Simulation summary

| Crystal | Symmetry | Theory | Cell volume per atom [A^3/atom] |
|---|---|---|---|
| PbZnF$_4$ | Cmc2$_1$, orthorhombic | PET-MAD-S 1.6 (machine-learned potential) | 14.0 |